When a neutral Li-site vacancy (V_Li) (site 2 of 2) in Li2CaThTe4 (space group #10) (32-atom cell, from the pure elements) is calculated with PBEsol, the defect formation energy is 2.65 eV.

We ran optB88-vdW on Sr3LiPd3 (space group #63) (remark: doubtful: it includes the strain energy of another functional's geometry) and found that its ΔEf is -0.57 eV/atom.

We ran PBEsol on the (100) facet of BaMg2Sn2 (space group #129) (7.3 Å film) and found that its surface energy γ is 0.76 J/m2.

When the (110) facet of Zr4PtCu (space group #123) (4.6 Å film) is calculated with r²SCAN, the work function is 3.82 eV.

We ran LDA on the (110) facet of D03 Fe3Ge (8.0 Å film) and found that its electronic density of states near the Fermi level (within about 0.2 eV) is 1.050 states/eV per atom, its spin polarization around the Fermi energy is -35.60 % and its largest on-site spin moment is 2.546 Bohr magnetons.

We ran HSEsol on a (001) film of Ca3Mg2In2 (about 10 Å thick (on the ordered crystal's own axes), with Ba for the outermost Ca) and found that its work function is 2.00 eV.

We ran PBEsol on the (100) surface of Nb2Te3 (space group C2/m) (12.4 Å film) and found that its electronic density of states near the Fermi level (within about 0.2 eV) is 0.498 states/eV per atom.

We ran r²SCAN on ScZr2Al (space group P4/mmm) and found that its electronic density of states near the Fermi level (within about 0.4 eV) is 0.955 states/eV per atom.